Calculated properties

Calculations on Ni_Pt (next to 5 Al and 7 Pt) in Pt5Al3 [Pbam, No. 55] (1 in 20) with HSE06 hybrid DFT yield a substitution energy of 0.64 eV.
With MACE-MPA-0 (machine-learned potential), we obtain for S substituting for N in HfTiN [P3m1] (1 in 9) a substitution energy of 1.79 eV.
Calculations on Cu substituting for Ru in Ru2GaB [C2/c] (1 in 12) with HSE06 hybrid DFT (remark: doubtful: it includes the strain energy of another functional's geometry) yield a substitution energy of 1.54 eV.
With DFT-LDA, we obtain for Si substituting for Al (site 4 of 4) in Al7N2As5 [Cm] (1 in 14) (remark: doubtful: it includes the strain energy of another functional's geometry) a substitution energy of 0.88 eV.
With vdW-DF3-opt1, we obtain for Mg_Ti in dititanium carbide [I41/amd, No. 141] (1 in 16) (remark: doubtful: it includes the strain energy of another functional's geometry) a substitution energy of 1.97 eV.
With r2SCAN+rVV10, we obtain for Ta_Sn (3-fold site) in tritin tetraoxide [P21/c, No. 14] (1 in 12) a substitution energy of 1.00 eV.
Calculations on P_C in Sc2ZrAlC [P4/mmm, No. 123] (1 in 6) with MS1 (remark: doubtful: it includes the strain energy of another functional's geometry) yield a substitution energy of 0.42 eV.
Calculations on I_Te (site 3 of 5) in Sb4SeTe5 [Cm, No. 8] (1 in 15) with HSE06+D3(BJ) (remark: doubtful: it includes the strain energy of another functional's geometry) yield a substitution energy of 0.01 eV.
Calculations on Si_Ga in NbCr4Ga [F-43m, No. 216] (1 in 4) with PET-OMat-S (machine-learned potential) yield a substitution energy of -0.13 eV.
With r2SCAN+SOC, we obtain for Nb_Sc in Sc2Hf2Co3 [R-3m, No. 166] (1 in 8) a substitution energy of 0.79 eV.
Calculations on N substituting for S (site 4 of 8) in Ta2WSnS8 [P1] (1 in 16) with rVV10 yield a substitution energy of 0.97 eV.
Calculations on Si substituting for Ge in ZnGePAs [I212121] (1 in 8) with DFT (PBEsol) yield a substitution energy of -0.29 eV.
Calculations on Sn substituting for Sb in NaHgPbSb [F-43m] (1 in 8) with PET-OMAD-S (machine-learned potential) yield a substitution energy of 0.22 eV.
With HSE06 hybrid DFT, we obtain for Mn_Cr in Y2CrMoCSi2 [Cm, No. 8] (1 in 4) (remark: doubtful) a substitution energy of -1.46 eV.
Calculations on Mo_Ti in SrTiIr [P4/nmm, No. 129] (1 in 8) with DFT-LDA (remark: doubtful: it includes the strain energy of another functional's geometry) yield a substitution energy of 1.23 eV.
Calculations on Re_Ge in thortveitite-type scandium digermanate (1 in 6) with optB88-vdW (remark: doubtful: it includes the strain energy of another functional's geometry) yield a substitution energy of 2.17 eV.
Calculations on Pt_Rh in MgScRhZn [F-43m, No. 216] (1 in 8) with DFT-LDA (remark: doubtful: it includes the strain energy of another functional's geometry) yield a substitution energy of -0.90 eV.
With DFT (PBEsol), we obtain for Se_P (site 2 of 2) in RbP2H3O6 [P-1, No. 2] (1 in 4) a substitution energy of 5.64 eV.
With DFT (PBEsol), we obtain for Mn_Pt in L10 CoPt (1 in 16) a substitution energy of 0.34 eV.
With AM05, we obtain for Ag_Mg in α-PbO2-type magnesium difluoride (1 in 8) (remark: doubtful: it includes the strain energy of another functional's geometry) a substitution energy of 8.00 eV.
Calculations on Pt_Ge in D019 Mn3Ge (1 in 6) with DFT (PBEsol) yield a substitution energy of -0.08 eV.
Calculations on Mo_Ta in 2H-tantalum disulphide [P63/mmc, No. 194] (1 in 8) with PET-OMAD-S (machine-learned potential) (remark: doubtful: it includes the strain energy of another functional's geometry) yield a substitution energy of 0.50 eV.
With HSE06 hybrid DFT, we obtain for Ga substituting for Zn in RbZn2BO3Br2 [R32] (1 in 8) a substitution energy of 1.64 eV.
With MACE-MPA-0+D3(BJ) (machine-learned potential), we obtain for Lu_Ba in BaH5O3Cl [P4/nmm, No. 129] (1 in 4) a substitution energy of 0.76 eV.
Calculations on P_Se (next to 3 Cu and 1 Hf) in Cu2HfSe2Te [P-1, No. 2] (1 in 8) with PET-OMat-S (machine-learned potential) yield a substitution energy of 1.42 eV.
Calculations on As substituting for N in LaCN2F [Cmcm] (1 in 20) with r2SCAN meta-GGA (remark: doubtful: the cell isn't fully relaxed) yield a substitution energy of 3.96 eV.
Calculations on Al_Sn (2-fold site) in Sn2InSbSe5 [P21, No. 4] (1 in 8) with DFT-LDA (remark: doubtful: it includes the strain energy of another functional's geometry) yield a substitution energy of 0.38 eV.
With SevenNet-l3i5 (machine-learned potential), we obtain for Bi_Hg in AgCuHgSiSe4 [I-4, No. 82] (1 in 4) a substitution energy of 0.14 eV.
Calculations on Cd_Ga in MgPd2Ga [P4/mmm, No. 123] (1 in 8) with HSE06 hybrid DFT yield a substitution energy of 0.40 eV.
Calculations on Ge_Al in Cu2InAlO4 [Imm2, No. 44] (1 in 4) with rMS-RPBEl (remark: doubtful: it includes the strain energy of another functional's geometry) yield a substitution energy of 4.71 eV.
Calculations on Ta_Nb in NbSi [P213, No. 198] (1 in 16) with r2SCAN+SOC (remark: doubtful: it includes the strain energy of another functional's geometry) yield a substitution energy of 0.03 eV.
Calculations on Cl_F in CaNiF6 [R-3, No. 148] (1 in 24) with r2SCAN meta-GGA yield a substitution energy of 1.95 eV.